Simulation summary

Within r2SCAN, the (110) surface of CaY4Rh5 (P4/mmm) (7.2 Å film) is found to have a surface energy σ of 1.41 J m⁻². The (100) surface of TiRh5 (Cmmm) (7.6 Å film) was studied in PBEsol, where its vacuum work function equals 4.82 eV. Within SevenNet-0 (machine-learned potential), calcium metagermanate wollastonite is found to have an E_f of -2.38 eV atom⁻¹. When it is measured, the formation enthalpy is -1285.3 kJ/mol (triclinic, 298 K). A (11-20) film of RuCu (about 8 Å thick, with Co for the outermost Ru) was studied in LDA, where its net magnetization equals 0.31 μB per atom. Au₃Bi₅Sb (P31m, trigonal) was studied in r2SCAN, where its density of states within about 0.2 eV of the Fermi energy equals 0.456 states/eV per atom. A neutral Bi vacancy in YbBi2O4I (P4/mmm) (32-atom cell) was studied in WC, where its density of states within about 0.4 eV of the Fermi energy equals 1.749 states/eV per atom. Within PBEsol, a (100)-cut slab of TaAsO₅ (film thickness ~10 Å, plane indexed on the ordered lattice, Se replacing the outermost O atoms) is found to have an E_vac − E_CBM of 4.70 eV. Within PET-OMat-S (machine-learned potential), a V_Pt× center (site 1 of 2) in ZrTa₂Pt₂Se₁₀ (P3m1, trigonal) (45-atom simulation cell, with respect to the elemental phases) (remark: doubtful: it includes the strain energy of another functional's geometry) is found to have a formation energy E_f of 3.01 eV. Fe₂HfF₈ (I4̄2m, tetragonal) was studied in r2SCAN+rVV10, where its E_f equals -3.16 eV atom⁻¹. A V_Zr× center (8-fold site) in Zr₅ZnSb₃ (P6₃/mcm, hexagonal) (36-atom simulation cell, with respect to the elemental phases) was studied in PBEsol, where its formation energy E_f equals 1.89 eV. TiNbAlN (P6̄m2, hexagonal) was studied in rMS-RPBEl, where its density of states within about 0.4 eV of the Fermi energy equals 0.435 states/eV per atom. Within PBEsol+DMFT, a (100)-oriented surface of CoPtNi₂ (I4/mmm, tetragonal) (t_film = 5.4 Å) is found to have a maximum dynamically screened moment of a d shell in the paramagnetic state of 1.850 Bohr magnetons and a maximum short-time (τ = 0) d-shell moment of 1.959 Bohr magnetons. A V_Pt× center in Rb₂PtH₄ (P4₂/mnm, tetragonal) (56-atom simulation cell, with respect to the elemental phases) was studied in LDA (remark: doubtful: it includes the strain energy of another functional's geometry), where its formation energy E_f equals 2.95 eV. A Te_S center (site 2 of 4) in HfTiS₂Se₂ (P3m1, trigonal) (1 of 12 replaced) was studied in r2SCAN+D3(BJ), where its substitutional energy equals 1.62 eV. Within PBEsol, Sr₃RuO₅ (Immm, orthorhombic) is found to have a net magnetization of 0.05 μB per atom. A (100)-oriented surface of Cr₃Rh₇ (C2/m, monoclinic) (t_film = 13.2 Å) was studied in PBEsol (remark: not the ground state), where its vacuum work function equals 4.46 eV. Ni₆ZnSn (P6̄m2, hexagonal) was studied in r2SCAN, where its density of states within about 0.4 eV of the Fermi energy equals 0.830 states/eV per atom, its spin polarisation near the Fermi level equals -42.81 % and its highest spin magnetic moment among all atomic sites equals 0.314 Bohr magnetons. Within HSE06, MgLa₂Pd₃As₄ (C222, orthorhombic) is found to have a density of states within about 0.4 eV of the Fermi energy of 0.231 states/eV per atom. Within PBEsol+D3(BJ)+U, Zn₄SeS₂Te (I4̄, tetragonal) (remark: doubtful: it includes the strain energy of another functional's geometry) is found to have an alloy formation enthalpy from the I4̄2m parent compounds Zn₄Se₃Te and Zn₄S₃Te of -2.374 meV/atom. The (110) surface of ZrRh5In4 (P4/mmm) (9.2 Å film) was studied in HSE06 (remark: doubtful: it includes the strain energy of another functional's geometry), where its surface energy σ equals 1.25 J m⁻². Within r2SCAN, a Ga_In center in Mg₃Pd₄In₂ (P3̄m1, trigonal) (1 of 8 replaced) is found to have an a of 4.508 angstrom, a lattice parameter c of 8.591 angstrom, a ⟨d_NN⟩ (dopant site, 14-fold coordination) of 2.917 angstrom and a volume change per atom of -1.111 %. A (010)-oriented surface of BaZnGa (Pnma, orthorhombic) (t_film = 9.7 Å) was studied in r2SCAN, where its mean nearest-neighbour (NN) spacing equals 2.784 angstrom, its film thickness measured between the outermost atomic centers equals 8.964 angstrom and its min. internuclear distance equals 2.481 angstrom. LaYO₂Te (I4mm, tetragonal) was studied in HSE06, where its theoretical bandgap equals 2.25 eV. A Mn_Mg center in MgY₃Zn₄ (R3̄m, rhombohedral) (1 of 4 replaced) was studied in r2SCAN, where its density of states within about 0.4 eV of the Fermi energy equals 0.578 states/eV per atom, its spin polarisation near the Fermi level equals -0.98 %, its net spin magnetic moment per cell equals 4.353 Bohr magnetons and its highest spin magnetic moment among all atomic sites equals 4.471 Bohr magnetons. Sc₆TaO₁₂ (R3̄, rhombohedral) was studied in r2SCAN, where its a equals 9.285 angstrom, its lattice parameter c equals 8.726 angstrom, its calculated density equals 4.914 g cm⁻³, its mean nearest-neighbour (NN) spacing equals 2.022 angstrom and its min. internuclear distance equals 1.983 angstrom. Within r2SCAN, Y₄Zr₃O₁₂ (P1̄, triclinic) is found to have a conduction-band effective mass of 1.59 m_0. Zr₅C₄N (Immm, orthorhombic) was studied in PET-OMat-S (machine-learned potential), where its mean atomic volume equals 12.9 Å^3/atom. A (100)-oriented surface of MgZnO₂ (P4/nmm, tetragonal) (t_film = 6.0 Å) was studied in PBEsol, where its ionization energy equals 4.78 eV. A W_Ag center in orthorhombic AgCNS (1 of 8 replaced) was studied in PET-OMat-S (machine-learned potential), where its substitutional energy equals 2.81 eV. Within PET-OMat-S (machine-learned potential), an Au_Mg center in Ba₂MgAg₇ (P4̄m2, tetragonal) (1 of 4 replaced) is found to have a substitutional energy of -0.14 eV. Sr2Zn5Sn3 (P4mm) was studied in HSEsol, where its density of states within about 0.4 eV of the Fermi energy equals 0.228 states/eV per atom. An Au_Cu center in Y₂Rh₃Cu (R3̄m, rhombohedral) (12.5% Au-doped) was studied in HSE06, where its density of states within about 0.4 eV of the Fermi energy equals 0.558 states/eV per atom.